Computed values

[DFT (LDA)] orthorhombic PdSiV (Pnma, #62): magnetization M = 0.1 μB per atom